Simulation summary

According to r2SCAN+U, Cd2Mn3O8 (C2/m) (at 300 K) has a frequency ω at which the normalized cumulative κL reaches 50% of 64 cm-1 and a frequency ω at which the normalized cumulative κL reaches 90% of 243 cm-1.
According to r2SCAN, chalcopyrite MgSiN₂ (at 600 kelvin) has a frequency ω at which the normalized cumulative κL reaches 50% of 146 cm-1 and a frequency ω at which the normalized cumulative κL reaches 90% of 361 cm-1.
According to r2SCAN, gallogermanate bromide sodalite (Na₄Ga₃Ge₃O₁₂Br) (at 300 kelvin) has a frequency ω at which the normalized cumulative κL reaches 50% of 34 cm-1 and a frequency ω at which the normalized cumulative κL reaches 90% of 100 cm-1.
According to r2SCAN, Ca1 O12 Sn4 Sr3 (Pm) (at 600 kelvin) has a frequency ω at which the normalized cumulative κL reaches 50% of 65 cm-1 and a frequency ω at which the normalized cumulative κL reaches 90% of 372 cm-1.
At the r2SCAN level, Ge1 O4 Zn2 (R3̄) (at 300 kelvin) shows a frequency ω at which the normalized cumulative κL reaches 50% of 49 cm-1 and a frequency ω at which the normalized cumulative κL reaches 90% of 115 cm-1.
At the r2SCAN level, BaPt2P3 (P21/c) (at 300 K) shows a frequency ω at which the normalized cumulative κL reaches 50% of 42 cm-1 and a frequency ω at which the normalized cumulative κL reaches 90% of 143 cm-1.
At the r2SCAN level, Sr2NdSbO6 (P21/c) (at 300 K) shows a frequency ω at which the normalized cumulative κL reaches 50% of 56 cm-1 and a frequency ω at which the normalized cumulative κL reaches 90% of 183 cm-1.
At the r2SCAN+U level, ZnCoAl4O8 (F-43m) (at 300 K) shows a frequency ω at which the normalized cumulative κL reaches 50% of 103 cm-1 and a frequency ω at which the normalized cumulative κL reaches 90% of 303 cm-1.
At the r2SCAN level, Cu3Au-type Mn₃Ge (at 600 kelvin) shows a frequency ω at which the normalized cumulative κL reaches 50% of 143 cm-1 and a frequency ω at which the normalized cumulative κL reaches 90% of 215 cm-1.
At the r2SCAN level, Mg1 Na1 O6 W1 Y1 (P2₁) (at 300 kelvin) shows a frequency ω at which the normalized cumulative κL reaches 50% of 59 cm-1 and a frequency ω at which the normalized cumulative κL reaches 90% of 135 cm-1.
According to r2SCAN, K1 La2 O6 Ta1 (C2/m) (at 600 kelvin) has a frequency ω at which the normalized cumulative κL reaches 50% of 50 cm-1 and a frequency ω at which the normalized cumulative κL reaches 90% of 185 cm-1.
At the r2SCAN level, Ag1 As1 Sr1 (P6̄2m) (at 300 kelvin) shows a frequency ω at which the normalized cumulative κL reaches 50% of 38 cm-1 and a frequency ω at which the normalized cumulative κL reaches 90% of 137 cm-1.